[PET-OMat-S (machine-learned potential)] Fe2Mn in No. 69, (001) facet, 18.1 Å thin film: surface energy γ = 2.49 J/m²
[DFT (r2SCAN)] LuNbO4 in Cmmm: lattice parameter a = 6.844 Å, b-axis length = 7.024 Å, unit cell dimension c = 3.203 Å, theoretical density = 7.158 g cm⁻³, average nearest-neighbour interatomic distance = 2.016 Å, mean Nb–neighbor distance (6 nearest neighbors) = 2.010 Å
[DFT (r2SCAN)] WSSe, neutral tungsten vacancy in a sheet, 36-atom supercell (remark: doubtful): VBM depth below vacuum = 5.17 eV
[DFT (PBEsol)] SnGeSb4Te2Se6, ultrathin sheet: enthalpy of mixing from the two-dimensional end members SnGeSb4Te8 and SnGeSb4Se8 of the same structure type = 21.74 meV/atom